First-principles data

| crystal | symmetry | system | theory | remark | result |
|---|---|---|---|---|---|
| 4H-silicon carbide | P6_3mc | Si–vacancy complex (SiC–VC), 4H polytype, charge 0, C1 symmetry, atom: the defect's Si, with 4 Si as neighbours | r2SCAN | - | largest eigenvalue of the on-site force-constant matrix (all other atoms held fixed) 26.9 eV/Å²; middle eigenvalue of the on-site force-constant matrix with all other atoms held fixed 25.9 eV/Å²; smallest eigenvalue of the on-site force-constant matrix with all other atoms held fixed 20.7 eV/Å² |
| Cl⁺ fragment ion production via e⁻ + SiCl2I → SiClI + Cl⁺ + 2e⁻ in the gas phase | - | - | B2GP-PLYP-D3(BJ)//ωB97X-D3(BJ) | not checked against measurements | thermochemical threshold at 0 K 15.79 eV |
| substitutional Al on one Sc site 4.8 Å below the Sc-terminated ScSi(010) surface | - | axes c < a < b | r2SCAN+rVV10 on rescaled rev-vdW-DF2 geometries | the same calculation in rev-vdW-DF2 missed its lab check on pure metals; run without spin, though it may be magnetic | substitution energy E_sub (Al on the Sc site, elemental solid reference states) 2.69 eV |
| gaseous cyclo[C(CH3)(SiH3)CHCHCHCH] | - | - | PBE0-D3(BJ) | - | μ_D 0.53 D; HOMO energy level -6.46 eV; theoretical HOMO-LUMO gap 5.69 eV; zero-point vibrational energy 357.9 kJ mol⁻¹; molar entropy in the standard state at 298 K 355 J/(mol K) |
| amorphous In-Ga-Zn oxide (In:Ga:Zn = 1:1:4) | - | In atom (with a share of the trapped electrons; neighbours O at 2.08, 2.13 and 2.14 Å; nearest metal In at 2.66 Å; 4.4 Å from the defect) at interstitial H (charge -1; as a hydroxyl; nearest metals Zn at 2.2 Å, Zn at 2.3 Å, In at 2.5 Å, Zn at 2.7 Å and Zn at 2.9 Å) | r2SCAN ΔSCF | not checked against measurements; a learned potential made the glass; metals trap two of the electrons, and in HSE06 such forms are almost never as stable as charge +1; includes a lasting rearrangement of the glass; without the cell's charged background, about 0.2 eV higher per unit of positive charge | In 3d core-level shift (CLS) from the mean In binding energy in the pristine film -0.26 eV |
| β-gallium oxide | - | Li–Li complex (LiGa–LiGa), minimum-energy configuration at every charge state | HSE06 | not checked against measurements | ε(0/-) − E_v 2.07 eV; pressure coefficient of the energy separation from the VBM up to the (0/-1) level -7 meV/GPa; pressure derivative of the (0/-1) level depth below the conduction-band minimum 53 meV/GPa |
| amorphous oxide with a metal composition of In:Ga:Zn = 1:1:2 | - | Zn atom (bonded to 4 O; 3.19 Å from the defect) at an O vacancy holding two H (charge 0; as two H on metals; the missing O was bonded to 2 In and 2 Zn; nearest metals Zn at 1.8 Å, In at 2.2 Å, In at 2.4 Å, Zn at 3.0 Å and Ga at 3.4 Å) | r2SCAN | such values missed their lab check; a learned potential made the glass | nuclear quadrupole coupling constant C_Q of ⁶⁷Zn -16.0 MHz; η_Q 0.76 |
| NiAl | Pm-3m | step along [1-11] on the (110) surface, unreconstructed, one layer high, from the vicinal (5 4 -1) surface with terraces 10.5 Å wide, for the Ni atom with 8 neighbours within 2.98 Å | PBEsol | - | outward displacement from the bulk position normal to the vicinal surface -0.22 Å; average change from bulk in the lengths of bonds to neighboring atoms -3.5 %; ε_d − E_F (occupied states only) -1.81 eV |
| gas-phase dissociation WOF4(OMe2) → WF4(OMe2) + O | - | - | ωB97M-V//ωB97X-D3(BJ) | not checked against measurements | ΔE_diss(0 K) 7.18 eV |
| the reaction Ni(PF3)4(g) → Ni(s) + 4 PF3(g) | - | - | r2SCAN+rVV10//rev-vdW-DF2 | this method missed its lab check, putting depositions too far uphill | ΔE_rxn (electronic) 2.65 eV; reaction free energy at 200 °C with each gas at 1 bar 0.14 eV; reaction free energy at 300 °C with each gas at 1 bar -0.33 eV; reaction free energy at 400 °C with each gas at 1 bar -0.79 eV |
| free-standing (110) slab of tetragonal (P42/nmc) Hf0.5Zr0.5O2 with 6 cation layers | - | 1 H2O adsorbed on each side of the slab per 26 Å² cell, Hf and Zr on alternating planes, indexed to a 3.6 × 3.6 × 5.2 Å bulk cell | one-shot HSE06 on r2SCAN+rVV10 orbitals and geometries | not checked against measurements; it may have no barrier to the lower form; sensitive to the arrangement of H; only metastable; the k-mesh can miss a band edge | electron affinity from the bulk CBM, averaged over both surfaces 1.87 eV |
| Σ33 (441)[1-10] symmetric tilt grain boundary in CsCl-type RuAl | - | - | LAK + Landauer transport | the same calculation in r2SCAN missed its lab check on pure metals' clean boundaries | RA product 0.856 fΩ m²; mean electron reflectance 53.9 %; ballistic Landauer conductance per unit area 0.6302 ×10¹⁵ S/m² |